Calculated properties

formula; system; method; remark; electron Schottky barrier height with polarization pointing away from the interface [eV]; electron Schottky barrier height with polarization pointing toward the interface [eV]; hole SBH at the interface on the tail side of the polarization vector [eV]; φBp at the interface where P points from the film into the electrode [eV]
polar Pca2_1 Hf0.5Zr0.5O2(001) slab between the Ti faces of two TiN(111) electrodes shorted together; 8 cation planes thick, ordered alloy, rock-salt TiN strained to fit the film, abrupt single-domain model, polarization counted from cubic fluorite, with Ti in place of all the outermost cations at its top interface, polarized away from the top interface; PBEsol on r2SCAN+rVV10 geometries; "the same calculation in HSE06 missed its lab check; the film became distorted at an interface"; 1.11; 0.40; 2.90; 3.61